{"compound": "Pd2Co3", "space_group": "#166", "system": "+1.6% biaxial strain in the (001) plane, other dimensions held", "method": "LDA", "density of states within about 0.2 eV of the Fermi level [states/eV per atom]": 1.066, "spin polarisation near the Fermi level [%]": -70.63, "largest spin moment on one atom [μB]": 1.849}
{"compound": "InSb3Te6", "space_group": "#160", "method": "vdW-DF-C09", "remark": "doubtful", "density of states within about 0.2 eV of the Fermi level [states/eV per atom]": 0.075}
{"compound": "Co5Cu", "space_group": "#189", "system": "+3.6% uniaxial strain along [1-100]", "method": "LDA", "density of states within about 0.2 eV of the Fermi level [states/eV per atom]": 0.854, "spin polarisation near the Fermi level [%]": -60.72, "largest spin moment on one atom [μB]": 1.548}
{"compound": "CdCu2", "space_group": "#139", "method": "PBE", "density of states within about 0.2 eV of the Fermi level [states/eV per atom]": 0.293}
{"compound": "HfTi", "space_group": "#8", "method": "PBE", "density of states within about 0.2 eV of the Fermi level [states/eV per atom]": 1.023}
{"compound": "CuCrO4", "system": "atomically thin sheet", "method": "PBEsol", "density of states within about 0.2 eV of the Fermi level [states/eV per atom]": 0.438, "spin polarisation near the Fermi level [%]": 29.92}
{"compound": "HfWTi2Si4", "space_group": "Pm", "system": "+1.6% uniaxial strain along [100], other dimensions held", "method": "AM05", "density of states within about 0.2 eV of the Fermi level [states/eV per atom]": 0.559}
{"compound": "IrNi3GeSi3", "space_group": "#6", "system": "-1.5% biaxial strain in the (001) plane", "method": "PBEsol", "density of states within about 0.2 eV of the Fermi level [states/eV per atom]": 0.275, "energy relative to the unstrained cell [meV/atom]": 5.865, "mean in-plane stress, positive in tension [GPa]": -4.792}
{"compound": "NiAs-type AlAs", "space_group": "#194", "method": "PBEsol", "density of states within about 0.2 eV of the Fermi level [states/eV per atom]": 0.206, "mean Fermi velocity [10⁵ m/s]": 6.506, "energy relative to the wurtzite structure [meV/atom]": 164.5}
{"compound": "ZrMoS5", "space_group": "I4mm", "system": "at 2 GPa", "method": "PBE", "density of states within about 0.2 eV of the Fermi level [states/eV per atom]": 0.492}
{"compound": "CoSbS2Te2", "space_group": "#187", "method": "r2SCAN", "density of states within about 0.2 eV of the Fermi level [states/eV per atom]": 0.519}
{"compound": "WHfSi2", "space_group": "#187", "system": "on the lattice of WTiSi2", "method": "PBE", "density of states within about 0.2 eV of the Fermi level [states/eV per atom]": 0.397, "mean Fermi velocity [10⁵ m/s]": 4.907}
{"compound": "Hf6CN3", "space_group": "#6", "method": "LAK", "density of states within about 0.2 eV of the Fermi level [states/eV per atom]": 0.313}
{"compound": "LiCuF2", "space_group": "#123", "method": "rSCAN", "remark": "doubtful", "density of states within about 0.2 eV of the Fermi level [states/eV per atom]": 0.102}
{"compound": "BaPd2CSe", "space_group": "#99", "system": "+2% biaxial strain in the (100) plane", "method": "PBE", "density of states within about 0.2 eV of the Fermi level [states/eV per atom]": 0.371}
{"compound": "HfTaO4", "space_group": "#119", "system": "at 12 GPa", "method": "PBE", "density of states within about 0.2 eV of the Fermi level [states/eV per atom]": 0.518}